{"formula": "anatase titania", "sg": "I4₁/amd, no. 141", "xc": "PBEsol", "lattice parameter a [Å]": 3.773, "lattice constant c [Å]": 9.565, "volumetric mass density [g cm⁻³]": 3.896, "average nearest-neighbor distance [Å]": 1.930, "minimum first-shell distance around O [Å]": 1.930, "longest O bond length in the first coordination shell [Å]": 1.985, "expt.": "a = 3.78, c = 9.52 Å (anatase), density = 3.893 g/cm³ (anatase, 298 K, X-ray diffraction)"}
{"formula": "AgSb₂Au", "sg": "Cmmm, no. 65", "case": "under 4.5 GPa pressure", "xc": "r2SCAN+D3(BJ)", "mean density of states in a window of roughly ±0.2 eV centred on E_F [states/eV per atom]": 0.359, "average v_F [10⁵ m/s]": 13.00}
{"formula": "SnTi₂O₆", "sg": "C2, no. 5", "case": "(001) plane strained biaxially by +1.5%", "xc": "PBEsol", "longest Ti bond length in the first coordination shell [Å]": 1.815, "perpendicular strain ε_⊥ along the (001) normal [%]": 0.267}
{"formula": "Ga₃P₂Sb", "sg": "P3m1, no. 156", "xc": "LDA+SOC", "remark": "doubtful: it includes the strain energy of another functional's geometry", "E_form [eV atom⁻¹]": -0.22}
{"formula": "nickel(II) selenide (NiSe)", "sg": "P4/nmm, no. 129", "xc": "LDA", "remark": "doubtful: it includes the strain energy of another functional's geometry", "E_form [eV atom⁻¹]": -0.23, "expt.": "NiSe (phase not stated): formation enthalpy = -14.1 kcal/mol (298 K)"}
{"formula": "CdMnFeO4", "sg": "Pnma", "xc": "PBE+U", "net magnetic moment μ [μ_B/atom]": 0.00}
{"formula": "Al₄P₂AsSb", "sg": "Cm, no. 8", "xc": "PBE", "E_form [eV atom⁻¹]": -0.42}
{"formula": "Y3GaN4", "sg": "R-3m", "case": "on the lattice of Y3ScN4", "xc": "PBEsol", "computed minimum direct energy gap [eV]": 1.229}